r2SCAN predicts that Ga on Zn's site next to a vacancy of Zn in InGaZnO4 (P2/m) (Ga and Zn ordered in rows, charge -1, atom: O with 3 Ga at 1.85 to 2.03 Å, 2.0 Å from the defect) has an O Bader charge q (ground state) of -1.27 e and an O Bader charge variation ΔQ with respect to the perfect lattice of 0.03 e. r2SCAN predicts that a Ru substitutional in cubic diamond (C) (net spin 1 μB at charge +1 and 0 μB at charge 0) (remark: one charge would lose its carrier to a band) has an offset ΔQ of the potential energy curve minima for charge states +1 and 0 of 0.24 amu^½ Å and a max. atomic displacement, +1/0 of 0.02 angstrom. r2SCAN gives an In atom (neighbours O at 2.04, 2.06, 2.09, 2.21 and 2.42 Å; nearest metal Zn at 3.10 Å; 2.66 Å from the defect) at interstitial H (charge 0; as H on metal; nearest metals Zn at 1.7 Å, Zn at 2.3 Å, In at 2.7 Å, Ga at 2.7 Å and Zn at 3.0 Å) in amorphous In-Ga-Zn oxide (In:Ga:Zn = 1:1:2) (remark: a learned potential made the glass; this method's Ga and In couplings were 30 to 70% too small in two measured radicals; the isotropic part lacks core polarization; this form is never the stable one in HSE06) a ¹¹⁵In isotropic hyperfine coupling constant of -84.9 MHz, a ¹¹⁵In A-tensor principal value (smallest by absolute value) of -83.2 MHz, a principal ¹¹⁵In hyperfine coupling constant of intermediate magnitude of -85.2 MHz and a largest-magnitude principal value of the ¹¹⁵In hyperfine tensor of -86.2 MHz. scalar-relativistic MP2 predicts that an isolated pair of neutral He and Y atoms (lowest electronic state found, relative to the separate atoms) (remark: not checked against measurements) has a V(r = 3.5 Å) of 0.075 eV. rev-vdW-DF2 gives the reaction Mo(NH)F* → Mo(NH)* + F* on Mo/N-terminated β-Mo2N(001) a Mo-F separation at the saddle point for the dissociating bond of 2.66 angstrom, a modulus of the imaginary harmonic frequency of the transition structure on a rigid slab of 66 cm-1, a net atomic Bader charges summed over the adsorbate in the transition state of -0.83 e and a ZPE(TS) − ZPE(reactant state) of -0.02 eV. HSE06 on r2SCAN+rVV10 geometries gives HfO2, orthorhombic, space group Pbcn (No. 60) (stress-free) a theoretical band gap of 6.54 eV. rev-vdW-DF2 gives the reaction SiI2* → SiI* + I* on Si-terminated Mo3Si(110) (remark: this method missed its lab check; no saddle, and the path may rise further) a proposed-path barrier height above the adsorbed initial state of 0.02 eV and an apparent barrier along the proposed path, referenced to the gas-phase reactant of -2.95 eV. TASK on r2SCAN geometries predicts that Se-substituted InP (F-43m, 3.12% Se occupancy on the P site, 6.1×10²⁰ cm⁻³) (periodic array of neutral dopants, at the undoped r2SCAN+rVV10 lattice, no spin-orbit coupling) (remark: the same calculation in HSE06 missed its lab check) has an optical band gap widening of the undoped host with the same number of electrons in the rigid-band model of 0.810 eV, an optical effective mass of the undoped host in the rigid-band approximation at the same electron concentration of 0.282 m_e and an unscreened plasma energy of the undoped host in the rigid-band approximation at the same electron concentration of 1.73 eV. ωB97M-V without VV10//ωB97X-D3(BJ) predicts that gaseous IrI(CO)3 (name: tricarbonyliodoiridium) (remark: not checked against measurements) has a mean static electronic polarisability of 17.8 Å^3. r2SCAN+rVV10 gives the reaction Zr-O + H2O → Zr-OH + H-O of one molecule with one Zr-O bond in ZrSiO4 in the amorphous state (at one 2.09 Å bond picked for a low transition state, with the attacked Zr bonded to 5 O, and the leaving O to 3 Zr at angles of 98° and 149° to the bond, before the molecule comes) (remark: a learned potential made the glass) a q_Bader(attacked Zr) of 2.64 e and a Bader charge of the leaving oxygen of -1.30 e. harmonic transition-state theory on r2SCAN+rVV10//rev-vdW-DF2 predicts that the reaction Ru(CH2CHCHCH2)(PhEt)* → Ru(cyclo[C(CHCH3)CHCHCHCHCH])(CH2CHCHCH2)* + H* on Ru(0001) precovered with 10.1 H per nm² (1.59 nm² cell, PhEt: ethylbenzene) (remark: the same calculation in rev-vdW-DF2 missed its lab check on clean surfaces' barriers; the search may have missed a lower arrangement of the layer; may be too fast, as any rise to the separated fragments isn't counted) has a log10 k_fwd (s⁻¹) at 200 °C of 9.2, a log10 k_fwd (s⁻¹) at 300 °C of 9.8, a log10 k_fwd (s⁻¹) at 400 °C of 10.2 and a base-10 logarithm of the reaction probability per incident gas molecule at 300 °C, if not blocked by the layer of 0.0. PBE0-D3(BJ)//ωB97X-D3(BJ) predicts that gaseous MoH(CO)3⁺ (singlet, cation of: tricarbonylhydridomolybdenum) has a singlet–triplet electronic energy gap (ET − ES) of 0.50 eV. PBEsol on HSE06 geometries gives a Te-vacancy complex (Te(Si)–Va(Si)) in Si (charge -1, spin 1/2, about Cs symmetry, nucleus: Si with 4 Si at 2.36 to 2.37 Å, 6.15 Å from the atom with the most spin, mean of 2 alike) (remark: the isotropic part lacks core polarization) an isotropic hyperfine interaction with the ²⁹Si nucleus of -8.28 MHz and a silicon-29 dipolar hyperfine coupling constant (A∥ − A_iso)/2 of -1.52 MHz. ωB97X-D3(BJ) gives gaseous MoO2(OMe)⁻ (singlet, anion of: methoxodioxomolybdenum) a minimum Mo–O distance between central atom and ligand of 1.718 angstrom, a longest Mo–O distance from the central atom to a ligand of 1.915 angstrom, a smallest ∠(O–Mo–O) of 118 ° and a maximum O–Mo–O valence angle of 122 °. PBEsol (partly with r2SCAN force constants) + T-matrix and Boltzmann transport predicts that Li substituting for C in 4H-SiC (No. 186) (4H polytype, quasi-cubic (k) C site, charge +3, Li relaxed off the site, like an interstitial beside a vacancy, no free-carrier scattering, averaged over directions) (remark: the same calculation in r2SCAN missed its lab check on dopants that give free carriers; the defect's scattering is probably a little low; from a small supercell, whose images affect the defect strongly) has a concentration of defects at which the phonon thermal conductivity at 300 K falls by 10% of 2.1e+18 cm⁻³ and a concentration of defects at which the phonon thermal conductivity at 300 K falls by 50% of 4.1e+19 cm⁻³. ωB97M-V//ωB97X-D3(BJ) predicts that the gas-phase dissociative ionization e⁻ + Al(EtCp)Me → Al(EtCp) + CH3⁺ + 2 e⁻ (remark: not checked against measurements) has a reaction threshold energy from thermochemistry at 0 K of 10.69 eV. rev-vdW-DF2 gives Al in place of one Nb atom 1.2 Å below the Si-terminated NbSi2(10-12) surface a vertical position of Al above the clean surface's outermost atoms of -1.06 angstrom, a distance of Al from the ideal lattice position of 0.14 angstrom, a nearest Al–Si separation of 2.65 angstrom, a nearest Al–Nb separation of 3.10 angstrom, an Al Bader charge of 1.17 e and a Δr_max (host atoms) of 0.62 angstrom. RPBE//rev-vdW-DF2 predicts that CH2CCH2 adsorbed on Al-terminated RuAl(100) (remark: the same calculation in rev-vdW-DF2 missed its lab check on binding energies) has an adsorption Gibbs free energy ΔG_ads(T, p) at T = 200 °C and p = 10 Pa, harmonic approximation of 0.17 eV, an adsorption Gibbs free energy ΔG_ads(T, p) at T = 300 °C and p = 10 Pa, harmonic approximation of 0.44 eV and an adsorption Gibbs free energy ΔG_ads(T, p) at T = 400 °C and p = 10 Pa, harmonic approximation of 0.70 eV. DD-r2SCAN predicts that Sb substituting for Ga in GaN (in its lowest form at each charge) (remark: not checked against measurements) has a relaxation volume for q = +1, EF at the VBM of 9.3 Å^3, a relaxation volume of the defect with charge +1, electron chemical potential at the CBM of 15.3 Å^3, a dE_f/dε_∥ ((001) biaxial strain, tension positive, charge state +1, EF = E_VBM) of -188 meV/% and a strain derivative of the defect formation energy under uniaxial tension along [100], charge state +1, Fermi level at the VBM of -63 meV/%. HSE06 at r2SCAN's lattice predicts that a C–Zn defect pair (C(O)–Zn(In)) in cubic In2O3 (charge +3, C1 symmetry, local vibrational mode: the highest of 3, mainly a stretch of O-C) (remark: its lab check passed, but had no case like this) has a ν_harm of 1408 cm-1. PBEsol predicts that B-steps, running along a close-packed direction with triangular microfacets, on the (111) surface of NiSi2 (fluorite structure, unreconstructed, terrace ending in a whole Si-Ni-Si layer, one layer high, from the vicinal (553) surface with terraces 14.3 Å wide, second lowest-energy edge termination in PBEsol at midway chemical potentials, whose least coordinated atom is Ni with 4 neighbours, with 1 fewer Si atom per period than the crystal and its terraces would have, for the Ni atom with 6 neighbours within 2.80 Å) has an outward relaxation perpendicular to the vicinal surface relative to the bulk-terminated position of -0.12 angstrom, an average change from bulk in the lengths of bonds to neighboring atoms of -2.1 % and a centre of gravity of the occupied d states referenced to the Fermi energy of -2.91 eV. rev-vdW-DF2 predicts that c-C(CH2CH3)CH2CH2CH2CH2CH/Mo(111) (remark: this method missed its lab check on binding energies) has an adsorption Gibbs free energy ΔG_ads(T, p) at T = 200 °C and p = 10 Pa, harmonic approximation of -0.13 eV, an adsorption Gibbs free energy ΔG_ads(T, p) at T = 300 °C and p = 10 Pa, harmonic approximation of 0.17 eV and an adsorption Gibbs free energy ΔG_ads(T, p) at T = 400 °C and p = 10 Pa, harmonic approximation of 0.46 eV. r2SCAN with HSE06 band edges predicts that Zn in an interstitial position in α-Si3N4 (No. 159) (with the pure elements as reservoirs) (remark: a lower state may be missing; not checked against measurements) has a defect formation energy E^f for a mid-gap Fermi level of 3.48 eV and a most stable charge state with the Fermi level at midgap of 1 e. LAK on r2SCAN geometries gives an O atom (bonded to 1 In and 2 Ga; 3.28 Å from the defect) at interstitial H (charge +1; as a hydroxyl; nearest metals In at 2.6 Å, In at 2.7 Å, In at 2.7 Å, Zn at 2.9 Å and Ga at 3.0 Å) in a-In–Ga–Zn–O with cation ratio In:Ga:Zn = 3:1:2 (remark: such values missed their lab check; a learned potential made the glass; the structure isn't a minimum in HSE06) a ¹⁷O C_Q of 5.07 MHz.